DFT results

| compound | functional | remark | work of separation (WoS) [J/m²] |
|---|---|---|---|
| hexagonal Ru7B3(0001)/trigonal AgScSe2(0001), coincidence cell 3 | r2SCAN+rVV10 | this method failed a lab check: work of separation | 2.32 |